DFT results

Calculations on Ir₃Tm₅ (P6₃/mcm) with DFT-r2SCAN yield a bulk elastic modulus of 100 GPa.
Calculations on Y4PdS3 (Cmmm) with DFT-r2SCAN yield a bulk elastic modulus of 87 GPa.
With DFT-r2SCAN, we obtain for CaMg4Ag (Pmma) a bulk elastic modulus of 39 GPa.
With DFT-r2SCAN, we obtain for Zn₂Pt₂Y (I4/mmm) a bulk elastic modulus of 128 GPa.
With DFT-r2SCAN, we obtain for Al₂Ir₃Mn (P3̄m1) a bulk elastic modulus of 241 GPa.
Calculations on VFeZn2 (I4/mmm) with DFT-r2SCAN yield a bulk elastic modulus of 116 GPa.
Calculations on TaMnRuPt (Pmmm) with DFT-r2SCAN yield a bulk elastic modulus of 229 GPa.
With DFT-r2SCAN, we obtain for Zn₅Y₄Ba (P4/mmm) a bulk elastic modulus of 54 GPa.